[HSE06] Y4Ir7Pb6 intermetallic [Im-3m], under uniaxial strain of -0.5% in the [001] direction: theoretical band gap = 0.00 eV